Computed values

compound; space group; system; method; remark; surface energy [J/m^2]
wurtzite AlAs; P63mc; (11-20) surface, 10.1 Å film; r²SCAN; doubtful: it includes the strain energy of another functional's geometry; 0.8
NiIrSi2(100) surface; Pmn2_1; 3.5 Å thick layer; vdW-DF-C09; doubtful: it includes the strain energy of another functional's geometry; 2.4